Simulation summary

Crystal & Case & Theory & Remark & Result \\
\hline
the transition state of the gas-phase protolysis Cu(Me-amd) + N2H4 → Cu(NH2NH) + HMe-amd & singlet path; HMe-amd: N,N'-dimethylacetamidine, Me-amd: N,N'-dimethylacetamidinate & ωB97X-D3(BJ) & - & H-N distance (forming bond) 1.27 Å; H-N Mayer bond order (forming bond) 0.48 \\
reactant complex of the gas-phase reaction Zr(N(CH3)2)4 + Si(NH2)4 → Zr(NHSi(NH2)3)(N(CH3)2)3 + HN(CH3)2 & singlet; second reactant: a molecular model of an amino group; surface modeled: silicon nitride & ωB97X-D3(BJ) & - & H-N distance (bond that the reaction forms) 2.68 Å; H-N Mayer bond order (bond that the reaction forms) 0.00 \\
reactant complex of the gas-phase reaction Ru(cyclo[CHCHCHCHN])(EtCp) + Si(NH2)4 → Ru(NHSi(NH2)3)(EtCp) + cyclo[CHCHCHCHNH] & singlet; second reactant: a molecular model of an amino group; surface modeled: silicon nitride & ωB97X-D3(BJ) & - & H-N distance (bond that the reaction forms) 2.24 Å; H-N Mayer bond order (bond that the reaction forms) 0.02 \\
gas-phase reaction MoCl5 + cyclo[NHSiH2NHSiH2] → Mo(cyclo[NSiH2NHSiH2])Cl4 + HCl & second reactant: a molecular model of a silazane ring of two Si; surface modeled: silicon nitride & ωB97X-D3(BJ) & a structure keeps a stray imaginary mode & H-N distance (reacting bond in the second reactant) 1.00 Å; H-N Mayer bond order (reacting bond in the second reactant) 0.96 \\